First-principles data

LAK gives rhombohedral AlMgO4Sc (R3m, rhombohedral) (remark: doubtful) an effective mass of electrons of 2.45 m0. PBE gives the (0001) facet of hexagonal IrMn3 (P63/mmc, hexagonal) (8.0 Å thick) (remark: doubtful: it includes the strain energy of another functional's geometry) a surface energy σ of 2.64 J/m^2. PBE0@PBE predicts that NaCl (I4/mmm) has a theoretical energy gap of 7.07 eV. In the lab, NaCl (NaCl type, Fm-3m) shows a band gap of 8.5 eV. PBE predicts that a neutral Sn antisite on the Si site (Sn(Si)) (site 2 of 2) in rhombohedral Ge2SiSn (R3m, rhombohedral) (32-atom cell, chemical potentials of the pure elements) (remark: doubtful: it includes the strain energy of another functional's geometry) has an E_form of 0.15 eV. PBEsol gives Cd substituting for Al (Cd(Al)) (site 3 of 3) in rhombohedral Al3GaO6 (R3, rhombohedral) (1 out of 12) a unit cell dimension a of 4.888 Å, a unit-cell edge length c of 13.22 Å, a mean distance between the dopant and its 6 nearest neighbours of 2.185 Å and a ΔV_atom/V_atom of 3.083 %. r2SCAN gives orthorhombic FePt3 (Pmmm, orthorhombic) a magnetic moment per atom of 1.06 μ_B/atom. In experiments on FePt3 (disordered fcc, Fm-3m), the saturation moment per atom is 1 μB (disordered by cold working, low temperature). PBE gives the (11-20) facet of rhombohedral AsIn2P (R-3m, rhombohedral) (5.9 Å thick) (remark: doubtful: it includes the strain energy of another functional's geometry) a surface energy σ of 0.62 J/m^2. LDA gives a 2D slab of rhombohedral C3Ge2 (R3m, rhombohedral) (2 ML) an average DOS within approximately ±0.2 eV of the Fermi level of 0.130 states/eV per atom. PBE+D3(BJ) gives the (11-20) surface of Cs2O (R-3m) (8.5 Å film) an electron affinity χ of 1.43 eV. As measured, Cs2O (R-3m) has an electron affinity of 0.6 eV. PBEsol gives a neutral Ni-site vacancy (V(Ni)) in tetragonal Al3CoIrNi (P4mm, tetragonal) (24 atoms/cell) an average outward displacement of the defect's nearest neighbors of -0.025 Å and a largest host-atom relaxation distance of 0.072 Å. PET-MAD-S 1.6 (machine-learned potential) gives the (0001) facet of rhombohedral GeSn (R-3m, rhombohedral) (21.2 Å thick hydrogen-passivated film) a surface energy γ relative to the bulk crystal and gas-phase H2 of 0.520 J/m^2. PBEsol gives a (001)-cut slab of silver chloride (about 11 Å thick, with sodium in place of the outermost silver) a mean nearest-neighbour distance of 2.724 Å, a thickness t measured between outermost atomic centres of 8.401 Å and a dNN between a substituted site and the rest of the film of 2.727 Å.